Task: estimate the r²SCAN result for tetragonal La2O32Sr29 in I4/mmm, #139.
Answer: shear modulus 56 GPa and Young's modulus 140 GPa

Q: What does r²SCAN give for wolframite-type GaO4Ta?
A: The density is 8.22 g/cm³, the energy above competing phases is -15 meV/atom and the cohesive energy is 6.38 eV/atom.

Q: What does G0W0 from r2SCAN give for monoclinic CLaN2O2Y in P21/m, #11?
A: The calculated band gap by G0W0 is 5.69 eV.

Q: What does r²SCAN give for trigonal AlLaMgN4Si in P31, #144?
A: The shear modulus is 100 GPa and the Young's modulus is 248 GPa.

Task: estimate the r2SCAN+rVV10 result for BeGeTeO6 in P42nm.
Answer: calculated least direct gap 2.41 eV

Task: estimate the r²SCAN result for V9W3Fe4Sb2 in Imm2.
Answer: density 9.07 g/cm³, energy above competing phases 127 meV/atom, cohesive energy 5.04 eV/atom and states at Fermi level 0.52 per eV per atom

Task: estimate the r²SCAN result for trigonal Li2MnTe2 in P-3m1, #164.
Answer: bulk modulus 38 GPa

Task: estimate the HSE result for orthorhombic AlNaS5Zn3 in P212121, #19.
Answer: calculated band gap 3.84 eV

Task: estimate the r²SCAN result for TiV3Pt8 in Amm2.
Answer: bulk modulus 235 GPa

Q: What does a learned potential, on slabs that it relaxed and DFT didn't give for monoclinic In2O12Ti5 in C2/m, #12?
A: The mean surface energy of the equilibrium shape, from slabs that a learned potential relaxed and DFT didn't is 0.77 J/m², the share of the equilibrium shape on its main form of face, from slabs that a learned potential relaxed and DFT didn't is 30 %, the flatness of the equilibrium shape, from slabs that a learned potential relaxed and DFT didn't is 1.21, the elongation of the equilibrium shape, from slabs that a learned potential relaxed and DFT didn't is 1.54 and the sphericity of the equilibrium shape, from slabs that a learned potential relaxed and DFT didn't is 0.88.

Task: estimate the r2SCAN+rVV10 result for monoclinic ordered Na0.5Li0.5BiSe2 in P2/m, #10.
Answer: shear modulus 25 GPa and Young's modulus 63 GPa

Q: What does HSEsol give for triclinic Ga4N16Sb3TaZn8 in P1, #1?
A: The calculated band gap is 2.46 eV.